Simulation summary

- Fe2Al9 (space group P2_1/c, #14): r²SCAN K_0 102 GPa
- Ga4ZrO8 (space group R-3m): r²SCAN magnetic moment per atom 0.00 Bohr magnetons per atom
- Ca2La3Ge5 (space group Cmcm, #63): r²SCAN (remark: the magnetic order is undecided) magnetic moment per atom 0.03 Bohr magnetons per atom
- InVO4 (space group Cmcm, #63): r²SCAN shear modulus 45 GPa, elastic modulus (E) 116 GPa
- CoBr2 (space group Pnma, #62): r²SCAN+rVV10 largest site-resolved magnetic moment 2.55 Bohr magnetons, μ_0M_s 0.00 T, energy by which FM order is favored over the best competing order -31 meV per magnetic atom; vs experiment: CoBr2 (P-3m1): ordered moment 2.86 μB (for Co, 4.2 K)
- Zn2AlO2(AsO4) (space group P2/c, #13): r²SCAN+rVV10 magnetic moment per atom 0.00 Bohr magnetons per atom
- MgNb (space group Pm-3m, #221): r²SCAN (remark: the magnetic order is undecided) largest site-resolved magnetic moment 0.61 Bohr magnetons, μ_0M_s 0.00 T, modulus of the electron spin polarization P(E_F) 0.00 %, energy by which FM order is favored over the best competing order -2 meV per magnetic atom
- Mg3WP4 (space group P-6m2, #187): r²SCAN+rVV10 mean atomic volume 17.2 Å³ per atom
- BiCu3Fe4O12 (space group Im-3, #204): r²SCAN+U K_0 207 GPa
- MnFeRu2 (space group Ama2, #40): GGA-PBEsol magnetic moment per atom 0.01 Bohr magnetons per atom
- RbCuS (space group Cmcm): HSE calculated bandgap energy 2.68 eV
- MgSe (space group Pnma, #62): r²SCAN magnetic moment per atom 0.00 Bohr magnetons per atom